TASK on r²SCAN+rVV10 geometries predicts that a polar Pca2_1 Hf0.5Zr0.5O2(001) slab between the O faces of two IrO2(100) electrodes shorted together (8 cation planes thick, ordered alloy, rutile IrO2 strained to fit the film, abrupt single-domain model, polarization counted from cubic fluorite, with 1/2 N added for each outermost cation at its top interface) (remark: not checked against measurements; an electrode reconstructed; such voltages were far off in lab checks, mostly with the wrong sign) has a built-in bias V_bi (TE minus BE electron barrier, D = 0) of 0.42 V.